Simulation summary

Y3Sc2BN6 in #8; r2SCAN meta-GGA; mean bond length between the B site and its 5 nearest neighbours: 2.057 Å